Simulation summary

According to r2SCAN meta-GGA, an extra Ge atom in methyl-doped organosilicate glass (SiCOH) at one CH3 to three Si (charge +1, mean over cells' lowest sites) (remark: this method missed its lab check; the glass is a bond-switching model) has a NN distance around Ge of 2.14 Å.